Computed values

formula	system	functional	remark	result
clean Al(111)	surface Al atom (bonded to 6 Al, and to N of the adsorbate; 0.6 Å above the adsorbate-free surface's top heavy atom) beside the adsorbed product of the step Hf(NMe2)4 → Hf(NMe2)3* + NMe2*, surface coverage 0.91 nm⁻²	r2SCAN ΔSCF on r2SCAN+rVV10 geometries	its lab check passed, but had no case like this; the product may have lower forms	Fermi-referenced Al 2p3/2 XPS binding energy calibrated to a single measured peak 72.77 eV; Al 2p3/2 BE shift from the substrate signal 0.12 eV; Al 2p3/2 initial-state shift vs. the substrate line -0.02 eV; final-state term of ΔE$_{B}$(Al 2p3/2) relative to the substrate peak 0.14 eV
clean RuAl(110)	surface Al atom (bonded to 6 Ru and 3 Al, and to 2 C and Ru of the adsorbate; 0.1 Å below the adsorbate-free surface's top heavy atom) beside intact adsorbed tricarbonyl(2,3-dimethylbutadiene)ruthenium, surface coverage 1.00 nm⁻²	r2SCAN ΔSCF on r2SCAN+rVV10 geometries	its lab check passed, but had no case like this; its calibration, in a metal, may not carry over; at best metastable, as a reacted form is lower	Fermi-referenced Al 2p3/2 XPS binding energy calibrated to a single measured peak 72.38 eV
bare NiAl(110)	surface Al atom (bonded to 6 Ni and 3 Al, and to O of the adsorbate; 0.2 Å above the adsorbate-free surface's top heavy atom) beside intact adsorbed Ti(OMe)4, coverage 1.08 per nm²	RPBE ΔSCF on r2SCAN+rVV10 geometries	its lab check passed, but had no case like this; its calibration, in a metal, may not carry over	Fermi-referenced Al 2p3/2 XPS binding energy calibrated to a single measured peak 72.81 eV
hydroxylated α-Al$_{2}$O$_{3}$ (0001) facet with bridge-bonded OH at a surface concentration of 15.3/nm²	surface Al atom (bonded to 5 O; 1.4 Å below the adsorbate-free surface's top heavy atom) beside intact adsorbed BCl3, surface coverage 0.73 nm⁻²	PBEsol ΔSCF on r2SCAN+rVV10 geometries	its lab check passed, but had no case like this; its calibration, in a metal, may not carry over; a bond of the surface opens	Al 2p3/2 XPS binding energy referred to the vacuum level of the surface before adsorption and calibrated to a single measured peak 77.76 eV
α-cristobalite SiO2(101) with 4.9 single silanols per nm²	Al atom (in C3H9Al; bonded to 3 C, and to O of the surface) of the adsorbed product of the step O-SiMe3* + Al2Me6 → O-Al2Me5* + SiMe4 (earlier: SiMe3(NMe2) binds at O-H and loses NMe2 as HNMe2), coverage 0.61 per nm²	r2SCAN ΔSCF on r2SCAN+rVV10 geometries	its lab check passed, but had no case like this; its calibration, in a metal, may not carry over; the product may have lower forms	Al 2p3/2 XPS binding energy referred to the vacuum level of the surface before adsorption and calibrated to a single measured peak 78.84 eV
bare W(110)	Al atom (in C2H6Al; bonded to 2 C, and to 4 W of the surface) of reacted AlMe2Cl (split into C2H6Al (on W) and Cl (on W)), coverage 0.88 per nm²	RPBE ΔSCF on r2SCAN+rVV10 geometries	its lab check passed, but had no case like this; its calibration, in a metal, may not carry over; other products may be lower	Fermi-referenced Al 2p3/2 XPS binding energy calibrated to a single measured peak 72.31 eV
clean Rh(111)	Al atom (bonded to 3 Cl, and to 3 Rh of the surface) of intact adsorbed AlCl3, surface coverage 1.01 nm⁻²	r2SCAN ΔSCF on r2SCAN+rVV10 geometries	its lab check passed, but had no case like this; its calibration, in a metal, may not carry over; at best metastable, as a reacted form is lower	Fermi-referenced Al 2p3/2 XPS binding energy calibrated to a single measured peak 73.59 eV
clean Cu(111)	Al atom (in C4H13AlN; bonded to 2 H and N, and to 3 Cu of the surface) of reacted AlH3(NEtMe2) (split into C4H13AlN (on Cu) and H (on Cu)), surface coverage 1.14 nm⁻²	r2SCAN ΔSCF on r2SCAN+rVV10 geometries	its lab check passed, but had no case like this; its calibration, in a metal, may not carry over; other products may be lower	Fermi-referenced Al 2p3/2 XPS binding energy calibrated to a single measured peak 73.00 eV
bare AlN(10-10)	surface Al atom (bonded to 4 N, and to Ga of the adsorbate; 1.0 Å below the adsorbate-free surface's top heavy atom) beside reacted GaMe3 (split into CH3Ga (on Al and N) and 2 × CH3 (on Al)), coverage 1.08 per nm²	HSE06 ΔSCF on r2SCAN+rVV10 geometries	its lab check passed, but had no case like this; its calibration, in a metal, may not carry over; other products may be lower	Al 2p3/2 XPS binding energy referred to the vacuum level of the surface before adsorption and calibrated to a single measured peak 77.44 eV
bare a-InGaZnO$_{4}$ surface	Al atom (in C2H6Al; bonded to 2 C, and to 2 O of the surface) of reacted AlMe3 (split into C2H6Al (on O and Zn) and CH3 (on In)), surface coverage 0.86 nm⁻²	PBEsol ΔSCF on r2SCAN+rVV10 geometries	its lab check passed, but had no case like this; one small patch, and a learned potential made the glass; its calibration, in a metal, may not carry over; other products may be lower	Al 2p3/2 XPS binding energy referred to the vacuum level of the surface before adsorption and calibrated to a single measured peak 79.17 eV
Si(100)-(2×1) with every dimer capped by one OH and one H, the OH groups aligned on one side of the row	Al atom (bonded to 2 C and Cl, and to O of the surface) of intact adsorbed AlMe2Cl, surface coverage 0.85 nm⁻²	HSE06 ΔSCF on r2SCAN+rVV10 geometries	its lab check passed, but had no case like this; its calibration, in a metal, may not carry over	Al 2p3/2 XPS binding energy referred to the vacuum level of the surface before adsorption and calibrated to a single measured peak 77.79 eV
gaseous trimethylaluminium dimer (Al2Me6)	Al atom (bonded to 4 C; one of 2 alike), isolated molecule	r2SCAN ΔSCF on r2SCAN+rVV10 geometries	its lab check passed, but lacked some of these elements; its calibration, in a metal, may not carry over	Al 2p3/2 photoelectron peak position on a vacuum-referenced binding-energy scale calibrated with one experimental line 78.97 eV
Ir(111) surface with a 1/4 ML (2×2) oxygen overlayer in fcc hollow sites	Al atom (bonded to O and 2 C, and to O of the surface) of intact adsorbed AlMe2(OiPr), surface coverage 0.98 nm⁻²	RPBE ΔSCF on r2SCAN+rVV10 geometries	its lab check passed, but had no case like this; its calibration, in a metal, may not carry over; at best metastable, as a reacted form is lower	Fermi-referenced Al 2p3/2 XPS binding energy calibrated to a single measured peak 72.46 eV
hydroxylated ($\bar{1}$11) surface of monoclinic HfO$_{2}$ with 2.3 terminal and 2.3 bridging OH groups per nm²	Al atom (in C4H10Al; bonded to 2 C, and to 2 O of the surface) of the adsorbed product of the step O-H* + AlEt3 → O-AlEt2* + C2H6, surface coverage 0.76 nm⁻²	HSE06 ΔSCF on r2SCAN+rVV10 geometries	its lab check passed, but had no case like this; its calibration, in a metal, may not carry over; the product may have lower forms	Al 2p3/2 XPS binding energy referred to the vacuum level of the surface before adsorption and calibrated to a single measured peak 77.72 eV
adsorbate-free (111) surface of CoSi$_{2}$ with Si/Co/Si as its top three atomic layers	Al atom (bonded to 3 Cl, and to Co of the surface) of intact adsorbed AlCl3, surface coverage 0.91 nm⁻²	PBEsol ΔSCF on r2SCAN+rVV10 geometries	its lab check passed, but had no case like this; its calibration, in a metal, may not carry over	Fermi-referenced Al 2p3/2 XPS binding energy calibrated to a single measured peak 74.02 eV